Calculated properties

C1 Cd1 N2 (space group R-3m) ([11-20], [1-100] shear strain component = +3.6%) was studied in DFT (r2SCAN), where its mean nearest-neighbor separation equals 1.509 angstrom, its shortest bond length from N to its first coordination sphere equals 1.228 angstrom and its maximum first-shell bond length around nitrogen equals 1.228 angstrom.